First-principles data

* Sn6S3SeTe2 (C2/m): PET-MAD-S 1.6 (machine-learned potential) Hill shear modulus 20.78 GPa, modulus of elasticity (Hill average) 52.47 GPa, Poisson's ratio (Voigt–Reuss–Hill average) 0.263, speed of sound (longitudinal, polycrystalline) 3.371 km s⁻¹, polycrystalline transverse sound velocity 1.913 km s⁻¹, θ_D^el 208.9 K
* Ge-IV: PET-OMAD-S (machine-learned potential) Hill shear modulus 30.14 GPa, modulus of elasticity (Hill average) 77.50 GPa, relative energy (diamond lattice taken as zero) 106.3 meV per atom, Poisson's ratio (Voigt–Reuss–Hill average) 0.286, empirical Vickers hardness estimate 4.550 GPa, speed of sound (longitudinal, polycrystalline) 4.169 km s⁻¹ [measured: Ge (Fd-3m): shear modulus 54.5 GPa (isotropic aggregate from single-crystal data), Young's modulus 131.6 GPa (isotropic aggregate from single-crystal elastic constants), microindentation hardness 7.644 GPa, longitudinal speed of sound 5.41 km/s; Ge (phase not stated): Poisson's ratio 0.279 (73 to 420 K)]